Computed values

[r²SCAN ΔSCF on r²SCAN+rVV10 geometries] bare C54-TiSi2(001), surface Ti atom (bonded to 7 Si, and to O of the adsorbate; level with the adsorbate-free surface's top heavy atom) beside reacted O3 (split into 3 × O (on Si and Ti)), coverage 0.64 per nm² (remark: its lab check passed, but had no case like this; the thin slab distorts; the surface is metastable, as it has a lower form; its calibration, in a metal, may not carry over; other products may be lower): Ti 2p3/2 core-electron binding energy (CEBE) from E_F on a scale anchored to one measured line = 454.25 eV